Simulation summary

Cs3Bi2Br9 (caesium bismuth bromide) in No. 164, conduction electrons; r2SCAN + SOC; Seebeck coefficient S at T = 900 K and doping concentration 1e+18 cm⁻³: -616 μV/K; Seebeck coefficient S at T = 900 K and doping concentration 1e+19 cm⁻³: -418 μV/K; Seebeck coefficient S at T = 900 K and doping concentration 1e+20 cm⁻³: -226 μV/K; Seebeck coefficient S at T = 900 K and doping concentration 1e+21 cm⁻³: -52 μV/K
Co3(C2O4)(SeO3)2 in No. 12, for T = 300 K; r2SCAN+U; wavenumber below which modes carry 50% of the heat in a polycrystal with 100 nm grains: 66 cm^-1; wavenumber below which modes carry 90% of the heat in a polycrystal with 100 nm grains: 181 cm^-1